Calculated properties

PET-OMAD-S (machine-learned potential) gives orthorhombic NbMo intermetallic (Imma, orthorhombic) a volume of 16.3 Å3/atom. HSE06 predicts that TaNb3AsP3 (Pmm2) has a volume of 16.0 Å3/atom. MS-PBEl gives monoclinic Ta2Li intermetallic (P21/m, monoclinic) a volume of 17.7 Å3/atom. r2SCAN predicts that orthorhombic C1 Si1 V1 W1 (Pmm2, orthorhombic) has a volume of 12.5 Å3/atom.